Computed values

Si(111) with top-site H termination (one H per top Si atom) and 0.9 F per nm² substituted for H, removal of one surface atom as SiF(g), 1.15 nm² cell by r²SCAN+rVV10 (remark: not checked against measurements; an upper bound) → energy required for removal at the least strongly held site found, any ligands being taken from the surface 6.31 eV
Si0.5Ge0.5(100)-(2×1) slab with every dimer atom bonded to a single Cl, removal of one surface atom as GeCl(g), 1.23 nm² cell by r²SCAN+rVV10 (remark: not checked against measurements; an upper bound; one random arrangement of the alloy) → energy required for removal at the least strongly held site found, any ligands being taken from the surface 5.09 eV
bare Cu(100) following oxygen adsorption, 15.8 × 10¹⁴ cm⁻² O added, removal of one surface atom as Cu(g), 1.01 nm² cell by rev-vdW-DF2//r²SCAN+rVV10 (remark: not checked against measurements; a rebuilt layer, which a real surface needn't reach; an upper bound; its electronic state is in doubt; r2SCAN+rVV10's magnetism here may be an artefact) → energy required for removal at the least strongly held site found, any ligands being taken from the surface 4.36 eV
4H-SiC(0001), with one H on each top Si atom, after adsorbing 2.0 O per nm², removal of one surface atom as SiO(g), 0.98 nm² cell by RPBE//r²SCAN+rVV10 (remark: not checked against measurements; a rebuilt layer, which a real surface needn't reach; an upper bound; on the hexagonally stacked one of this polytype's two terraces) → energy required for removal at the least strongly held site found, any ligands being taken from the surface 5.78 eV
F-bearing a-SiO2 + 1.4 HF(ads)/nm² in a rearranged geometry, removal of one surface atom as SiF4(g), 1.45 nm² cell by HSE06//r²SCAN+rVV10 (remark: not checked against measurements; a rebuilt layer, which a real surface needn't reach; an upper bound; one patch of a glass that a learned potential made) → energy required for removal at the least strongly held site found, any ligands being taken from the surface 1.85 eV
rearranged F-containing amorphous Al2O3 after replacement of 0.9 O/nm² with 2 F each, removal of one surface atom as AlF3(g), 1.11 nm² cell by rev-vdW-DF2//r²SCAN+rVV10 (remark: not checked against measurements; an upper bound; one patch of a glass that a learned potential made) → energy required for removal at the least strongly held site found, any ligands being taken from the surface 3.71 eV
bare CoSi2(111), ending in a Si-Co-Si trilayer, removal of one surface atom as Co(g), 1.10 nm² cell by r²SCAN+rVV10 (remark: not checked against measurements; an upper bound) → energy required for removal at the least strongly held site found, any ligands being taken from the surface 6.18 eV
bare Ru(0001) following oxygen adsorption, 11.9 × 10¹⁴ cm⁻² O added, removal of one surface atom as RuO3(g), 0.76 nm² cell by r²SCAN+rVV10 (remark: not checked against measurements; an upper bound) → energy required for removal at the least strongly held site found, any ligands being taken from the surface 7.88 eV
initially bare diamond(100), with symmetric dimers (2×1), after adsorbing 23.7 F per nm², removal of one surface atom as CF4(g), 1.01 nm² cell by rev-vdW-DF2//r²SCAN+rVV10 (remark: not checked against measurements; a rebuilt layer, which a real surface needn't reach; an upper bound; r2SCAN+rVV10's magnetism here may be an artefact) → energy required for removal at the least strongly held site found, any ligands being taken from the surface 1.81 eV
bare Al(100) following fluorine adsorption, 18.9 × 10¹⁴ cm⁻² F added, removal of one surface atom as AlF(g), 1.27 nm² cell by RPBE//r²SCAN+rVV10 (remark: not checked against measurements; a rebuilt layer, which a real surface needn't reach; an upper bound) → energy required for removal at the least strongly held site found, any ligands being taken from the surface 1.32 eV
Br-covered Ge(100) at 7.8 Br atoms/nm², starting from the clean p(2×2) buckled-dimer surface, removal of one surface atom as GeBr2(g), 1.28 nm² cell by HSE06//r²SCAN+rVV10 (remark: not checked against measurements; a rebuilt layer, which a real surface needn't reach; an upper bound) → energy required for removal at the least strongly held site found, any ligands being taken from the surface 0.34 eV
GaN(10-10) slab with 9.1 HF per nm² adsorbed on its originally bare surface, removal of one surface atom as NH3(g), 0.99 nm² cell by HSE06//r²SCAN+rVV10 (remark: not checked against measurements; a rebuilt layer, which a real surface needn't reach; an upper bound) → energy required for removal at the least strongly held site found, any ligands being taken from the surface 1.69 eV
initially bare Pt(111), after adsorbing 30.0 O per nm², removal of one surface atom as Pt(g), 0.80 nm² cell by rev-vdW-DF2//r²SCAN+rVV10 (remark: not checked against measurements; a rebuilt layer, which a real surface needn't reach; an upper bound; its electronic state is in doubt; r2SCAN+rVV10's magnetism here may be an artefact) → energy required for removal at the least strongly held site found, any ligands being taken from the surface 8.25 eV
GaAs(110) slab with 6.7 HF per nm² adsorbed on its originally bare surface, removal of one surface atom as GaF3(g), 1.35 nm² cell by rev-vdW-DF2//r²SCAN+rVV10 (remark: not checked against measurements; an upper bound) → energy required for removal at the least strongly held site found, any ligands being taken from the surface 2.42 eV
initially bare amorphous InGaZnO4 surface after substitution of 2 Br for each of 3.4 O atoms per nm², removal of one surface atom as ZnBr2(g), 1.16 nm² cell by HSE06//r²SCAN+rVV10 (remark: not checked against measurements; a rebuilt layer, which a real surface needn't reach; an upper bound; one patch of a glass that a learned potential made) → energy required for removal at the least strongly held site found, any ligands being taken from the surface 1.55 eV
anatase TiO2(101) with 5.2 HF per nm² adsorbed on the clean surface, removal of one surface atom as H2O(g), 1.16 nm² cell by RPBE//r²SCAN+rVV10 (remark: not checked against measurements; an upper bound) → energy required for removal at the least strongly held site found, any ligands being taken from the surface 0.63 eV